compound	theory	remark	forward barrier Ea,fwd, referenced to the adsorbed reactant [eV]
reaction cyclo[CCCHCHCHCH]* → CCHCHCHCHC* on Si-terminated C54-TiSi2(111)	optB88-vdW//rev-vdW-DF2	the same calculation in rev-vdW-DF2 missed its lab check; the surface itself rearranges; a much lower path may exist	2.16
SiH₂F(ads) → SiH₂(ads) + F(ads) on Si-terminated CoSi₂(111)	rev-vdW-DF2	this method missed its lab check	0.39
CH₂CHCHC* → CHCHCHC* + H* on Ru/Si-terminated RuSi(110) with the CsCl structure	rev-vdW-DF2	this method missed its lab check	0.85
Mo(C₆H₆)* → Mo* + C₆H₆* step on silicon-terminated Mo₃Si(110)	rev-vdW-DF2	this method missed its lab check; a much lower path may exist; DFT didn't follow the whole path	2.46